Calculations on Ni3In2Ge in P6/mmm (biaxially strained by -2.4% in the (11-20) plane) with PET-MAD-S 1.6 (machine-learned potential) yield an energy relative to the unstrained cell of 10.90 meV/atom and a mean in-plane stress, positive in tension of -4.522 GPa.
With PBEsol, we obtain for Y4O in Pm-3m a Drude plasma energy (mean over directions) of 3.780 eV and a resistivity times mean free path, ρλ (mean over directions) of 11.28 10⁻¹⁶ Ω m².
With BEEF-vdW, we obtain for Zr3S3Se2Te in P3m1 (-0.8% biaxial strain in the (0001) plane) a density of states within about 0.2 eV of the Fermi level of 0.217 states/eV per atom, an energy relative to the unstrained cell of 1.111 meV/atom and a mean in-plane stress, positive in tension of -0.863 GPa.
Calculations on In2LuAlSe6 in R3 with r2SCAN yield a hole mass (harmonic mean over directions) of 0.781 m_e and a highest zone-centre vibration of the computed cell of 259.5 cm⁻¹.